Simulation summary

HSE12s+SOC predicts that NiLa (P6<sub>3</sub>/mmc) has a cell volume per atom of 23.4 Å^3/atom.
DFT-LDA gives GaMnInF<sub>6</sub> (P312) a C44 of 13.85 GPa, a largest local magnetic moment (spin contribution) of 4.407 Bohr magnetons, an E<sub>MCA</sub> (positive: easy axis, negative: easy plane) of 0.001 meV per atom, a magnetocrystalline anisotropy energy density (positive for an easy axis) of 0.015 MJ/m³, a local orbital moment on the most magnetic species of 0.004 Bohr magnetons and a Poisson's ratio (Voigt–Reuss–Hill average) of 0.379.
DFT (PBEsol) predicts that Na<sub>2</sub>CsSb (R-3m) has a formation energy from the elements of -0.40 eV atom⁻¹.
mBEEF gives trigonal V<sub>2</sub>ErK<sub>3</sub>O<sub>8</sub> a magnetization M of 0.21 μ_B/atom.
DFT (PBEsol) gives Ga<sub>2</sub>Cu<sub>2</sub>ZrHf (P-6m2) (-1% uniaxial strain along [0001]) a density of states N(E) averaged over approximately E<sub>F</sub> ± 0.4 eV of 0.665 states/eV per atom, a strain energy of 0.337 meV per atom and a σ (uniaxial, tension positive) of -0.806 GPa.
DFT (r2SCAN) gives Pb<sub>2</sub>ZrBaO<sub>6</sub> (P4mm) a cell volume per atom of 15.2 Å^3/atom.
DFT (PBEsol) gives HgLiCsF<sub>6</sub> (P-31c) a formation energy from the elements of -1.79 eV atom⁻¹.
HISS gives Pd2NiSn4 (R-3m) a cell volume per atom of 19.9 Å^3/atom.